We ran r2SCAN+D3(BJ) on Na5PF2 in P4/mmm (at 12 GPa) and found that its a is 4.210 Å, its unit cell dimension c is 6.597 Å, its density ρ is 2.612 g cm⁻³, its average distance from each atom to its closest neighbor is 2.202 Å, its shortest bond length from Na to its first coordination sphere is 2.113 Å and its maximum first-shell Na–neighbour separation r_max is 2.131 Å.